First-principles data

MoTaTi [C2/m] was studied in r2SCAN, where its volume equals 17 Å3/atom.

Within r2SCAN, the (121) Ir4Ru surface [I4/m] is found to have an energy of adsorption of H2O (r²SCAN meta-GGA) of -0.65 eV, an energy of adsorption of NH3 (r²SCAN meta-GGA) of -1.20 eV and a r2SCAN adsorption energy difference (H2O minus NH3) of 0.553 eV.

skutterudite Ge3Ir2S3 was studied in HSE06, where its calculated band-gap energy equals 1.6 eV.

Within r2SCAN, B6Ni21Y2 [Fm-3m] is found to have a max. atomic moment of 0.41 Bohr magnetons, a volume magnetization μ0M of 0.04 T, an unsigned degree of spin polarisation at EF of 12 % and a min(E_non-FM) − EFM of 4 meV per magnetic atom.

the (010) CuGaO2 surface [Pna2_1] was studied in r2SCAN, where its surface energy γ equals 1.3 J/m^2.

the (10-11) Cu2InMg6 surface [P-62m] was studied in r2SCAN, where its E_vac − EF equals 3.6 eV.

Within the study of a defect in HSE06 (with r2SCAN+rVV10's lattice and size correction), Po at the Bi position (PoBi) in Bi10Ca2O17 [P1] is found to have a defect acceptor charge transition level (CTL) relative to EV from the HSE06 hybrid functional of 2.61 eV, an ionisation energy of the defect's deepest level with respect to the nearer band edge (HSE06) of 0.97 eV and an EC − ED of the dopant (HSE06) of 0.97 eV.

Within r2SCAN, epsilon-FeSi [P2_13] is found to have a theoretical density of 6.35 g cm⁻³, an energy relative to competing phases of -18 meV per atom, a cohesive energy (E_coh) of 4.94 eV per atom and a density of states at the Fermi level of 0.33 per eV per atom. Experimentally, FeSi (P213) has a density of 6.1 g/cm³ (300 K).

NaSrHfNbO6 [F-43m] was studied in an optimally tuned hybrid with spin-orbit coupling, where its calculated band-gap energy equals 4.6 eV.

Within r2SCAN+rVV10, the (321) B2 LaTl surface is found to have an E_vac − EF of 3.1 eV.

Within r2SCAN, Nb3Nd2Si4 [Pnma] is found to have an average energy of a set of vacancies of 2.62 eV.

GaNbTi2 [Cmcm] was studied in r2SCAN, where its enthalpy of formation equals -0.4 eV per atom.

Within G0W0@r2SCAN (with r2SCAN's spin-orbit coupling added), MgP2Pb [I-42d] is found to have a minimum vertical band gap from one-shot GW with spin-orbit coupling of 1.19 eV and a calculated ΔEg (direct minus fundamental, SOC-corrected G0W0) of 0.00 eV.

Within derived from HSE06, and from the study of self-trapping (r2SCAN, with the carrier's self-interaction removed), with any spin-orbit correction, AlNO2Zn2 [P6_3mc] is found to have a calculated conduction band minimum relative to the small hole polaron level, with any spin-orbit correction to Eg of 2.35 eV.

BLiS3Sr [Pnma] was studied in r2SCAN, averaged at 300 K, over all directions, where its ⟨mh*⟩ equals 1.65 m₀.

Gd2KLiMo4O16 [C2/c] was studied in HSE06, where its calculated band-gap energy equals 4.7 eV.

O6Pb2Pt [Pnnm] was studied in r2SCAN, where its calculated band-gap energy equals 0.2 eV.

Within PBEsol, Nb3Cr3N [Fd-3m] is found to have a bulk modulus of 262 GPa.

Within r2SCAN, Pt2Se2Y7 [Imm2] is found to have a modulus of rigidity of 34 GPa and a Young's modulus (Y) of 88 GPa.

Within the study of a defect (r2SCAN+rVV10, against HSE06's band edges), an interstitial Zn atom (Zn_i) in Cu2SiTe3 [Cc] is found to have an E_f(defect) at EF = (EV + EC)/2 for the most favorable chemical potentials of 2.43 eV and a formation energy of the interstitial with the Fermi level at midgap, referenced to the pure element of 1.51 eV.

ScHf5N6 [R-3m] was studied in r2SCAN, where its modulus of rigidity equals 186 GPa and its Young's modulus (Y) equals 452 GPa.

Within r2SCAN, AgCa8O32Sr23 [P4/mmm] is found to have a theoretical density of 4.71 g cm⁻³, an energy relative to competing phases of 52 meV per atom, a cohesive energy (E_coh) of 5.27 eV per atom and a density of states at the Fermi level of 0.06 per eV per atom.

Within r2SCAN, the (101) CaN3Ti2 surface [Immm] is found to have a surface energy γ of 1.7 J/m^2.

Within r2SCAN+rVV10, GePtSr2 [Cmcm] is found to have an enthalpy of formation of -0.8 eV per atom.